Computed values

Crystal	Case	Method	Remark	¹⁷O quadrupolar coupling constant C_Q [MHz]
a-InGaZnO4 (low density, 4.75 g/cc)	O atom (bonded to 2 In and 1 Ga; 3.71 Å from the defect) at interstitial H (charge -1; as a hydroxyl; nearest metals Ga at 2.4 Å, Zn at 2.7 Å, In at 2.7 Å, In at 2.9 Å and Ga at 2.9 Å)	HSE06 on r2SCAN geometries	such values missed their lab check; a learned potential made the glass; it may ionize in a larger cell; metals trap two of the electrons, and in HSE06 such forms are almost never as stable as charge +1	4.58